Calculated properties

* Nb₆Mo₅Os (Immm, orthorhombic): r2SCAN total magnetic moment per atom 0.00 Bohr magnetons per atom
* TiNiGe (Pnma, orthorhombic), (210) surface: r2SCAN E_ads(H) from r2SCAN -0.99 eV, *OH adsorption energy ΔE from r2SCAN -1.125 eV, r2SCAN adsorption energy of H relative to that of OH 0.14 eV
* La₇Ta₃W₄O₃₀ (R3, rhombohedral): HSE06 theoretical smallest direct band-gap energy Eg,dir 5.01 eV, theoretical band gap with SOC 4.91 eV, density 7.77 g cm⁻³, formation energy ΔEcp relative to the most competing phases 11 meV per atom
* KBaBiWO₆ (F-43m, cubic): HSE06 theoretical smallest direct band-gap energy Eg,dir 2.98 eV
* CaPd₄Au₈ (I4/mmm, tetragonal): RPBE E_ads of OOH (RPBE) 3.15 eV
* Ba₂Cu₂ThTe₅ (C2/m, monoclinic): r2SCAN density 6.53 g cm⁻³, formation energy ΔEcp relative to the most competing phases -18 meV per atom, crystal binding energy relative to isolated atoms 4.25 eV/atom
* Sr₆Ge₅N₂ (Pmmn, orthorhombic): r2SCAN modulus of rigidity (G) 34 GPa, Young's modulus (Y) 83 GPa
* KTiTaO₅ (Pnma, orthorhombic): r2SCAN ΔHf -3.06 eV/atom
* Cs₃Au (C2/m, monoclinic): r2SCAN largest local moment 0.02 Bohr magnetons, magnetization 0.00 T, absolute spin polarisation at the Fermi level 0.00 %
* Cu₂ZnIn₂S₅ (C222₁, orthorhombic), (011) surface: r²SCAN+rVV10 surface energy γ 0.67 J/m2
* BaLu₂O₄ (Pnma, orthorhombic), (001) surface: r²SCAN+rVV10 (remark: about 1.8 eV less on a face of like energy) semilocal EA 1.36 eV, ionization potential (semilocal DFT) 4.85 eV
* ZnNiSi₂O₆ (C2/c, monoclinic), neutral vacancy on the oxygen sublattice, under oxygen-rich conditions: r²SCANh ΔEf 5.47 eV
* InGa3O6 (P-1): r²SCAN, from the elastic constants polycrystalline longitudinal sound velocity 6.49 km s⁻¹, polycrystalline transverse sound velocity 3.38 km s⁻¹, elastic Debye temperature 495 K
* HfIrSi (Pnma): r2SCAN degree of elongation of the equilibrium particle shape 1, degree of flatness of the equilibrium particle shape 1.04, Wulff area ratio A_{hkl}/A_total for the dominant form 31.7 %, Wulff-averaged surface energy 2.26 J/m2, 5 nm particle formation energy -0.883 eV/atom, Wulff crystal sphericity 0.96
* AgSn4Se8 (R-3m): r²SCAN+rVV10 density 5.98 g cm⁻³, formation energy ΔEcp relative to the most competing phases 2 meV per atom, crystal binding energy relative to isolated atoms 3.39 eV/atom, Fermi-level density of states 0.15 per eV per atom
* Ba24Sr11MgO36 (Pm), (100) surface: r2SCAN surface energy γ 0.46 J/m2
* B2 LiMg (Pm-3m): RPBE ΔE_H (RPBE) -0.28 eV
* TiNbSbO6 (P-1): HSE06 volume per atom 12.3 Å³/atom
* Pb₇In₁₆SnO₄₀ (Fmm2, orthorhombic), (101) surface: r2SCAN surface energy γ 0.76 J/m2
* Y5Si4 (Cmce), (010) surface: r2SCAN surface energy γ 1.25 J/m2
* AgIn₃P₂Te₂ (P-4m2, tetragonal), (001) surface: r²SCAN+rVV10 (remark: may be polar) surface energy γ 0.91 J/m2
* Gd₃AsS₂ (P-3m1, trigonal): r2SCAN bulk modulus K 87 GPa
* Th₂Ru₁₂P₇ (P-6, hexagonal): r2SCAN density 10.31 g cm⁻³, formation energy ΔEcp relative to the most competing phases -39 meV per atom, crystal binding energy relative to isolated atoms 6.13 eV/atom, Fermi-level density of states 0.15 per eV per atom
* Zn₃₁GeO₁₆S₁₆ (C2, monoclinic): r²SCANh ΔHf -1.24 eV/atom
* Sc2TeO6 (P321): HSE06 total magnetic moment per atom 0.00 Bohr magnetons per atom
* Na₂Al₂Si₃O₁₀ (C2, monoclinic): r2SCAN ΔHf -2.94 eV/atom; vs expt.: Na2Al2Si3O10 (phase not stated): formation enthalpy = -1242 kcal/mol (298 K)
* AgV₄O₁₀ (Cm, monoclinic): r2SCAN (remark: the magnetic order is undecided) total magnetic moment per atom 0.07 Bohr magnetons per atom
* Fe₅Ga₂Si (I4/mmm, tetragonal), (101) surface: r2SCAN work function φ 4.40 eV
* Ba3Sn2O7 (I4/mmm): HSE06 (on a learned potential's structures, which DFT didn't relax again where its forces were small, with any size correction from that potential's own relaxations, and in HSE06's lattice) HSE06 hybrid-functional 3D percolation barrier for oxygen vacancy hopping 2.42 eV
* LiSnSbSe3 (P3m1), (11-20) surface: r²SCAN+rVV10 surface energy γ 0.44 J/m2
* rock-salt PbSe (Fm-3m): the study of doping limits (r²SCAN, against HSE06's band edges) depth of the n-type pinning level below the bottom of the conduction band -0.26 eV, p-type pinning level E_pin − E_VBM -0.57 eV
* Pd₄Au₃Ga (I4/mmm, tetragonal), (114) surface: r2SCAN surface energy γ 1.22 J/m2